Within GGA-PBEsol, CaB2SiO6 (space group R-3) (remark: without LO-TO splitting) is found to have a top zone-centre optical mode of 1246 cm-1.